{"formula": "In₃PSb₂", "sg": "Cm", "xc": "r2SCAN meta-GGA", "atomic volume [Å3/atom]": 32}
{"formula": "Pb₅CdSe₆", "sg": "C2/m", "case": "(010) surface, d_slab = 19.1 Å", "xc": "HSE06 hybrid DFT", "calculated bandgap [eV]": 1.1}
{"formula": "L21 GdAu₂In", "case": "(110) surface, d_slab = 9.8 Å", "xc": "r2SCAN meta-GGA", "N(E) within ~0.2 eV of E_F [states/eV per atom]": 0.568, "spin polarization P close to the Fermi level [%]": -2.27, "largest local magnetic moment (spin contribution) [Bohr magnetons]": 6.850}
{"formula": "SrCu", "sg": "Pnma", "xc": "r2SCAN meta-GGA", "a-axis length [Å]": 16.52, "b [Å]": 4.370, "c lattice constant [Å]": 6.270}
{"formula": "Cu₂Al₃", "sg": "P3̄m1", "case": "(112̄0) surface, d_slab = 6.1 Å", "xc": "r2SCAN meta-GGA", "work function Φ [eV]": 4.7}
{"formula": "ordered In₀.₈Al₀.₂N", "sg": "I4̄m2", "case": "O(N) (site 3 of 3), site fraction 1/25", "xc": "r2SCAN meta-GGA", "calculated largest eigenvalue gap in the neighborhood of the Fermi level [eV]": 0.258, "calculated E_LUMO − E_HOMO [eV]": 0.000}
{"formula": "TiSiC₂", "sg": "P3m1", "case": "Al(Si), site fraction 1/9", "xc": "AM05", "calculated largest eigenvalue gap in the neighborhood of the Fermi level [eV]": 1.032, "calculated E_LUMO − E_HOMO [eV]": 0.000}
{"formula": "In4AlPAs4", "sg": "I-4m2", "xc": "PET-MAD-S 1.6 (machine-learned potential)", "bulk modulus [GPa]": 60}
{"formula": "Ca2MnBr6", "case": "sheet", "xc": "DFT-LDA", "largest local magnetic moment (spin contribution) [Bohr magnetons]": 4.288}
{"formula": "Hf₂PtGe₂", "sg": "C2/m", "case": "(010) surface, d_slab = 8.1 Å", "xc": "r2SCAN+SOC", "calculated bandgap [eV]": 0.0}
{"formula": "CuHfNS", "sg": "R3̄m", "case": "O(S), site fraction 1/8", "xc": "MACE-MPA-0 (machine-learned potential)", "substitutional energy [eV]": -1.4}
{"formula": "TaW₃MoN₅", "sg": "P3m1", "case": "Cl(N) (site 1 of 5), site fraction 1/20", "xc": "r2SCAN+D3(BJ)-ATM", "substitutional energy [eV]": 5.3}